First-principles data

When Ti2W2C3 [C2/m] is calculated with HSE06 hybrid DFT, the volume is 11 Å³/atom.